First-principles data

crystal & symmetry & case & theory & remark & result \\
\hline
dehydrated amorphous SiO2 with strained, exposed Si sites and 1.4 free OH/nm² & - & Si atom (bonded to 3 C and N) of intact adsorbed trimethyl(pyrrolidino)silane, areal coverage of 0.69 per square nanometer & PBEsol ΔSCF on r²SCAN+rVV10 geometries & not checked against measurements; one small patch, and a learned potential made the glass; the surface is metastable, as it has a lower form & core-level Si 2p3/2 binding-energy shift (relative to Si bonded to N and 3 C in gaseous SiMe3(NC4H8)) 1.47 eV \\
GaInO4Zn & No. 10 & Vac_In-Vac_O pair, Ga and Zn ordered in rows, charge 0, spin 1/2, on the In site with 6 O at a mean 2.19 Å and the O site with 3 In and 1 Zn at a mean 2.12 Å, about Cs symmetry, nucleus: In with 6 O at 2.09 to 2.26 Å, 2.22 Å from the atom with the most spin, mean of 2 alike & HSE & the isotropic part lacks core polarization & ¹¹⁵In isotropic hyperfine constant -79.5 MHz; anisotropic ¹¹⁵In hyperfine interaction constant b (A∥ = a + 2b) -2.16 MHz \\
isolated Al atom on unsupported graphene with a 21.8° tilt GB made up of five- and seven-membered rings & - & - & HSE06+rVV10 on r²SCAN+rVV10 geometries & not checked against measurements & cross-layer diffusion barrier starting at the landing site 5.64 eV \\
H atom transfer from adsorbed CH2NH2 to the Al-terminated Al3Ta(110) surface, leaving CH2NH* & - & - & r²SCAN+rVV10//rev-vdW-DF2 & not checked against measurements & ΔrE for separately adsorbed species 0.67 eV \\
YAG (Y3Al5O12) & Ia-3d & B on Al's site, on the 24d site with 4 O neighbours at a mean 1.77 Å, with the pure elements as reservoirs & HSE & not checked against measurements & defect formation energy E^f for a mid-gap Fermi level 2.31 eV; lowest-formation-energy charge state at midgap 0.00 e; charge-state +2 formation energy (EF at the VB maximum) 0.49 eV; charge-state +1 formation energy (EF at the VB maximum) 1.30 eV; charge-state 0 formation energy (EF at the VB maximum) 2.31 eV \\
Cr interstitial impurity inside a free-standing trigonal-prismatic (2H) MoTe2 monolayer & - & - & rev-vdW-DF2 & - & q at EF = E_VBM + Eg/2 0.00 e \\
t-HfO2:Ba (P42/nmc) with 3.12% Ba on the cation sublattice and 1.56% charge-compensating V_O on the O sublattice & - & epitaxially strained to the (001) plane of the polar phase at -2% biaxial strain, in its own lowest-energy orientation, single Hf31BaO63 SQS & GGA-PBEsol & the same calculation in r2SCAN+rVV10 missed its lab check; the tetragonal cell is distorted, and is tetragonal only on average & film energy relative to the polar orthorhombic phase (Pca2_1) film 50.4 meV per formula unit \\
isolated neutral Ni–Ag atom pair & - & best candidate found for the electronic ground state & scalar-relativistic r²SCAN & - & highest occupied one-electron energy level at an internuclear separation of 1.3 Å -4.01 eV; highest occupied one-electron energy level at an internuclear separation of 1.4 Å -4.06 eV; highest occupied one-electron energy level at an internuclear separation of 1.5 Å -3.98 eV; highest occupied one-electron energy level at an internuclear separation of 1.6 Å -3.92 eV; highest occupied one-electron energy level at an internuclear separation of 1.8 Å -3.56 eV; highest occupied one-electron energy level at an internuclear separation of 2 Å -3.80 eV \\